In3P2As (I-4m2, No. 119), V_As^0 defect, 30-atom simulation cell, with respect to the elemental phases by PBE => ΔE_f 2.34 eV
GeSi5N8 (Pm, No. 6), V_N^0 defect (site 6 of 8), 28-atom simulation cell, with respect to the elemental phases by PBE => ΔE_f 5.24 eV
Y2Sc2Si3 (P-6m2, No. 187), Si_i^0 defect, 28-atom simulation cell, with respect to the elemental phases by PET-OMAD-S (machine-learned potential) => ΔE_f -1.58 eV
Al5P3Sb2 (R3m, No. 160), V_P^0 defect (site 1 of 3), 40-atom simulation cell, with respect to the elemental phases by PBE (remark: doubtful) => ΔE_f 3.29 eV
ScLaBiFeO6 (R3, No. 146), F_i^0 defect, 30-atom simulation cell, with respect to the elemental phases by r²SCAN+rVV10 (remark: not the ground state; doubtful: it includes the strain energy of another functional's geometry) => ΔE_f -0.45 eV
fcc titanium, N_i^0 defect, 27-atom simulation cell, with respect to the elemental phases by BLYP (remark: doubtful: it includes the strain energy of another functional's geometry) => ΔE_f -4.03 eV
Zr3Si3N8 (R3), neutral N interstitial, 28-atom cell, from the pure elements by PET-OMat-S (machine-learned potential) => ΔE_f 2.56 eV
molybdenum mononitride (P63/mmc, No. 194), V_Mo^0 defect (site 2 of 2), in the molybdenum-rich limit, using a cell of 32 atoms by PBE+rVV10L (remark: doubtful: it includes the strain energy of another functional's geometry) => ΔE_f -0.19 eV
Ti2MoAl (Fm-3m, No. 225), Mo_Al^0 defect, 32-atom simulation cell, with respect to the elemental phases by PBEsol => ΔE_f 0.58 eV
GeSi2O6 (C2, No. 5), V_O^0 defect (site 2 of 3), 36-atom simulation cell, with respect to the elemental phases by SevenNet-l3i5 (machine-learned potential) => ΔE_f 4.28 eV
SnGeSi10 (P1, No. 1), Li_i^0 defect, 24-atom simulation cell, with respect to the elemental phases by PBE => ΔE_f 0.20 eV
GdH3O3 (P63/m, No. 176), V_O^0 defect, 28-atom simulation cell, with respect to the elemental phases by SevenNet-0 (machine-learned potential) => ΔE_f 4.01 eV
indium arsenide, V_In^0 defect, in the arsenic-rich limit, using a cell of 32 atoms by SevenNet-l3i5+D3(BJ) (machine-learned potential) => ΔE_f 1.18 eV
Cu2InScO4 (P-3m1), neutral In-on-Cu antisite, 32-atom cell, from the pure elements by SevenNet-0 (machine-learned potential) => ΔE_f -0.20 eV
hafnium titanate (C2/m, No. 12), H_i^0 defect, 36-atom simulation cell, with respect to the elemental phases by MACE-MPA-0 (machine-learned potential) => ΔE_f -0.26 eV
C14 Mg2Y (P63/mmc), neutral Mg-on-Y antisite, 36-atom cell, Y-rich by MS2 (remark: doubtful: it includes the strain energy of another functional's geometry) => ΔE_f 0.28 eV
CuAl2-type CrSb2 (I4/mcm), neutral Sb-on-Cr antisite, 24-atom cell, Cr-rich by r2SCAN (remark: doubtful: it includes the strain energy of another functional's geometry) => ΔE_f 2.36 eV
chromium trioxide (Ama2, No. 40), V_O^0 defect (site 2 of 3), in the oxygen-rich limit, using a cell of 32 atoms by rVV10 => ΔE_f 1.41 eV
gamma-magnesium hydride (Pbcn, No. 60), V_H^0 defect, in the hydrogen-rich limit, using a cell of 24 atoms by r2SCAN => ΔE_f 1.45 eV
PtCuAl3 (P-3m1, No. 164), Pt_i^0 defect, 30-atom simulation cell, with respect to the elemental phases by PBE => ΔE_f -1.66 eV
Mo2S3Se (P3m1, No. 156), V_S^0 defect (site 2 of 3), 24-atom simulation cell, with respect to the elemental phases by LDA (remark: doubtful: it includes the strain energy of another functional's geometry) => ΔE_f 3.63 eV
SnSSe (P3m1, No. 156), F_i^0 defect, 24-atom simulation cell, with respect to the elemental phases by optB88-vdW (remark: doubtful: it includes the strain energy of another functional's geometry) => ΔE_f -1.61 eV
HfNbCN (P4/mmm, No. 123), Nb_Hf^0 defect, 32-atom simulation cell, with respect to the elemental phases by PET-MAD-S 1.6 (machine-learned potential) => ΔE_f 1.26 eV
Si3GeO8 (C2), neutral Ge-on-Si antisite (site 1 of 2), 24-atom cell, from the pure elements by r2SCAN (remark: doubtful) => ΔE_f 3.88 eV